Simulation summary

| formula | space group | case | theory | result |
|---|---|---|---|---|
| LiHg6Os7O24 | P-1, #2 | - | r2SCAN+rVV10 | E_form -0.84 eV per atom |
| ScClF6 | Cmcm | - | DFT (r2SCAN) | cell volume per atom 15.9 A^3/atom |
| LiSiBO4 (010) surface | Pc, #7 | - | DFT (r2SCAN) | surface energy γ 0.97 J/m2 |
| CaIr2O5 | Pnnm | - | PET-OMat, harmonic, on a structure that the potential relaxed and DFT didn't | lowest Γ-point optical phonon frequency from a machine-learned potential (negative if imaginary) 34 cm⁻¹; ω_max(Γ) (MLIP, no LO-TO splitting) 712 cm⁻¹; MLIP-predicted frequency of the softest cell-doubling mode (negative for an unstable mode) 19 cm⁻¹; imaginary soft-mode frequency from an ML potential (most negative value, 0 if none) 0 cm⁻¹; maximum phonon frequency (machine-learning potential) 718 cm⁻¹; average phonon frequency from a machine-learning interatomic potential 375 cm⁻¹ |
| Mg2MnRuN4 | Imma, #74 | - | DFT (r2SCAN) | largest site-resolved magnetic moment 2.73 Bohr magnetons; magnetization 0.17 T; modulus of the electron spin polarization P(EF) 77 %; min(E_non-FM) − EFM -18 meV per magnetic atom |
| perovskite BaZrS3 | Pnma | - | DFT (r2SCAN) | cell volume per atom 25.1 A^3/atom |
| Sr2SnTcO6 | P21/c, #14 | - | hybrid DFT (HSE06) | E_form -2.27 eV per atom |
| Sr2AgCdSnBi | P3m1, #156 | - | r2SCAN+rVV10 | D_calc 6.96 g cm⁻³; energy relative to the most stable decomposition products 15 meV/atom; cohesive energy Ec 3.07 eV per atom; density of states at the Fermi level 0.01 per eV per atom |
| La3MoN5 | P4/ncc, #130 | NM calculation | DFT (r2SCAN) | D_calc 6.71 g cm⁻³; cohesive energy Ec 6.01 eV per atom |
| BaPbCr2O5 | P2 | - | r2SCAN+U | largest site-resolved magnetic moment 2.42 Bohr magnetons; magnetization 0.00 T; min(E_non-FM) − EFM -23 meV per magnetic atom |
| Rh2GeS5 | P-1, #2 | - | r2SCAN+rVV10 | cell volume per atom 18.4 A^3/atom |
| HfCrAs | P-62m, #189 | - | DFT (r2SCAN) | elastic shear modulus 69 GPa; Young's modulus 175 GPa |
| Fr5InTe4 | C2, #5 | - | r2SCAN+rVV10 | elastic shear modulus 4 GPa; Young's modulus 12 GPa |
| Ti2RuO6 | P21/c, #14 | - | LAK | D_calc 5.02 g cm⁻³ |
| CaFe8As24 | Pm-3, #200 | - | DFT (r2SCAN) | elastic shear modulus 79 GPa; Young's modulus 191 GPa |
| ZnThO3 | Pnma | (021) surface | DFT (r2SCAN) | surface energy γ 1.23 J/m2 |
| Ag2Zn2O5 | P2/c, #13 | - | DFT (r2SCAN) | E_form -0.71 eV per atom |
| Ga6Se | R-3m, #166 | - | DFT (r2SCAN) | E_form -0.14 eV per atom |
| SrMn2P2 | P-3m1, #164 | - | r2SCAN+rVV10 | cell volume per atom 20.9 A^3/atom |
| Mn2HfSe4 | Pbam, #55 | - | r2SCAN+rVV10 | cell volume per atom 21.9 A^3/atom |
| CaMg2N2 | P-3m1 | (0001) surface | DFT (r2SCAN) | IP 3.23 eV |
| InRuO4 | P21/c, #14 | - | PET-OMat, harmonic, on a structure that the potential relaxed and DFT didn't | lowest Γ-point optical phonon frequency from a machine-learned potential (negative if imaginary) 98 cm⁻¹; ω_max(Γ) (MLIP, no LO-TO splitting) 659 cm⁻¹; MLIP-predicted frequency of the softest cell-doubling mode (negative for an unstable mode) 60 cm⁻¹; imaginary soft-mode frequency from an ML potential (most negative value, 0 if none) 0 cm⁻¹; maximum phonon frequency (machine-learning potential) 659 cm⁻¹; average phonon frequency from a machine-learning interatomic potential 339 cm⁻¹ |
| Li12FeCr3Ti4O20 | Pm, #6 | - | r2SCAN+U | cell volume per atom 8.9 A^3/atom |
| PdGeS3 | C2/m | - | rev-vdW-DF2 | net magnetization 0.00 μ_B/atom |
| ZnMn2MoO6 | R3 | - | r2SCAN+U+rVV10 | cell volume per atom 11.1 A^3/atom |
| Zn2Ga3Ge5 | P2/c, #13 | - | DFT (r2SCAN) | D_calc 5.90 g cm⁻³; energy relative to the most stable decomposition products 53 meV/atom; cohesive energy Ec 3.03 eV per atom; density of states at the Fermi level 0.18 per eV per atom |
| Sc3NbN4 | P63/mmc, #194 | - | DFT (r2SCAN) | net magnetization 0.00 μ_B/atom |
| SrCuMn2O5 | P2/c, #13 | - | r2SCAN+U | largest site-resolved magnetic moment 3.32 Bohr magnetons; magnetization 0.00 T; min(E_non-FM) − EFM -34 meV per magnetic atom |
| FeCoAl2 | I4/mmm, #139 | - | DFT (r2SCAN) | net magnetization 0.00 μ_B/atom |
| TiGeO4 | Cmmm, #65 | - | DFT (r2SCAN) | net magnetization 0.00 μ_B/atom |
| MgNi3P2 | Pmmn, #59 | - | DFT (r2SCAN) | computed E_gap 0.00 eV |
| LuAl3O6 | P4/nmm, #129 | - | DFT (r2SCAN) | D_calc 4.89 g cm⁻³; energy relative to the most stable decomposition products 249 meV/atom; cohesive energy Ec 6.44 eV per atom |